DFT results

| compound | symmetry | functional | remark | enthalpy of formation [eV per atom] |
|---|---|---|---|---|
| ZrIrPb | P-62m | r²SCAN+SOC | - | -0.47 |
| Pt-Rh compound Pt5Rh3 | R-3m | MACE-MPA-0 (machine-learned potential) | - | 0.00 |
| MgPbS3SeSn2 | Cm | GGA-PBEsol | - | -0.68 |
| Zn-Sc-Bi compound ZnScBi | P4/nmm | WC | doubtful: it includes the strain energy of another functional's geometry | -0.35 |
| ordered Mg0.4Cd0.4Zn0.2Te | Cm | r²SCAN | doubtful: it includes the strain energy of another functional's geometry | -0.75 |
| hafnium copper fluoride HfCuF6 | P-3 | GGA-PBEsol | - | -2.80 |
| Ca-Cr-Rh compound Ca2CrRh3 | R-3m | GGA-PBEsol | - | -0.24 |
| C5NbSi3W | P3m1 | GGA-PBEsol | - | 0.06 |
| AgIn3P2Te2 | P-4m2 | GGA-PBEsol | - | -0.20 |
| yttrium silver sulfide YAgS2 | C2/m | PET-OMAD-S (machine-learned potential) | - | -1.37 |
| C7H7IO4 | P-1 | DFT-LDA | doubtful: it includes the strain energy of another functional's geometry | -0.60 |
| Pt2S2Se4Sn | Cm | r²SCAN+rVV10 | doubtful: it includes the strain energy of another functional's geometry | -0.49 |
| Cr-Ru compound Cr2Ru | Fd-3m | HSE | doubtful: it includes the strain energy of another functional's geometry | 0.78 |
| Ta-Mn-Ir compound TaMnIr6 | P4/mmm | mBEEF | doubtful: it includes the strain energy of another functional's geometry | -0.43 |
| magnesium mercury selenide MgHg2Se3 | Cc | GGA-PBEsol | - | -0.52 |
| plutonium selenide PuSe | Pm-3m | mBEEF | - | -1.59 |
| Mg4MnSe4Te | I-4 | HSE | - | -1.26 |
| Nb-Ir compound NbIr2 | C2/m | HSE | - | -0.51 |
| Hf3TaMn4 | P4/mmm | RPA@PBEsol | doubtful: it includes the strain energy of another functional's geometry | -0.14 |
| hafnium cobalt germanide HfCoGe | Pnma | SevenNet-l3i5 (machine-learned potential) | - | -0.70 |
| ordered BaMg0.5Cd0.5As2 | I-4m2 | mBEEF | - | -0.85 |
| Ga4Al3As7 | R3 | r²SCAN | - | -0.53 |
| C16H48Ge4Tl2P2 | P-1 | BLYP+D3(BJ) | doubtful: it includes the strain energy of another functional's geometry | -0.11 |
| ordered In0.25Ga0.75P0.25Sb0.75 | Pmm2 | TM | doubtful: it includes the strain energy of another functional's geometry | -0.08 |
| Cu2CoSn | F-43m | rev-vdW-DF2 | doubtful: it includes the strain energy of another functional's geometry | 0.07 |
| cesium silver phosphide Cs3Ag3P2 | R-3m | GGA-PBEsol | - | -0.33 |
| Al4GeO4 | Cmc2_1 | DFT-LDA | doubtful: it includes the strain energy of another functional's geometry | -2.36 |
| vanadium cadmium carbide V5CdC2 | Immm | r²SCAN | - | -0.30 |
| Mo-Ir compound MoIr8 | I4/mmm | GGA-PBEsol | - | -0.15 |
| Ti-Fe-Ga compound Ti3Fe4Ga | P4/mmm | SCAN | - | -0.32 |
| sodium thallium niobium oxide Na2TlNbO4 | I-42m | HSE | - | -2.06 |
| ordered Zr0.5Ti0.5VPd6 | I4/mmm | GGA-PBEsol | - | -0.49 |